Computed values

r²SCAN run on Rb2W3O9(TeO3) [P31c], (10-10) surface finished: surface energy = 0.4 J/m²